Computed values

formula, symmetry, case, functional, result
Zr2TiCu, P4/mmm, -, PBEsol, cell volume per atom 18.1 A^3/atom
TiAlB4, P6/mmm, 1:1 superlattice, PET-MAD-S 1.6 (machine-learned potential), formation energy -0.53 eV atom⁻¹
LaBiGa2O6, Imm2, -, HSE06, computed lowest direct bandgap 4.652 eV
TaSe2H, R3m, -, SCAN+rVV10, electron effective mass 0.56 m0
In2GaAlP4, R3m, -, SevenNet-l3i5 (machine-learned potential), formation energy -0.36 eV atom⁻¹
CdAgPO4, I-4, -, PBEsol, static ε_r 8.1
Mg2GaSn, I4/mmm, -, r2SCAN+D3(BJ), computed bandgap 0.00 eV
MoPt4, I4/m, ε_biax = -0.5% in the (001) plane, r2SCAN, unit-cell edge length a 6.205 Å; lattice parameter c 3.927 Å; ρ 19.25 g/cm³; ⟨d_NN⟩ 2.744 Å; shortest center-to-vertex distance in the Mo coordination polyhedron 2.759 Å; longest center-to-vertex distance in the Mo coordination polyhedron 2.774 Å